{"compound": "CsK2I3", "space_group": "#164", "method": "GW (G0W0@r2SCAN)", "theoretical smallest direct gap [eV]": 6.383}
{"compound": "In2Al4As5Sb", "space_group": "P3m1", "system": "+1% biaxial strain in the (0001) plane, other dimensions held", "method": "DFT (r2SCAN)", "theoretical band gap [eV]": 0.81}
{"compound": "RuNb3CrN5", "space_group": "#44", "method": "DFT (r2SCAN)", "theoretical band gap [eV]": 0.00}
{"compound": "ordered PtS1.25Te0.75", "space_group": "#6", "system": "sheared by +4.5% between the [100] and [010] axes", "method": "r2SCAN+rVV10", "density of states within about 0.4 eV of the Fermi level [states/eV per atom]": 0.246}
{"compound": "In4BiSe3", "space_group": "#139", "method": "OFR2", "density of states within about 0.2 eV of the Fermi level [states/eV per atom]": 0.381}
{"compound": "V6WMn", "space_group": "#65", "method": "DFT (PBEsol)", "theoretical band gap [eV]": 0.00}
{"compound": "ordered TiAuAl0.5Ga0.5", "space_group": "#115", "method": "HSEsol+SOC", "theoretical band gap [eV]": 1.01}
{"compound": "ordered Sn0.5Si2.5C", "space_group": "#25", "system": "sheared by +5.4% between the [010] and [100] axes", "method": "PET-OMAD-S (machine-learned potential)", "energy relative to the unstrained cell [meV/atom]": 9.652, "shear stress [GPa]": 3.713}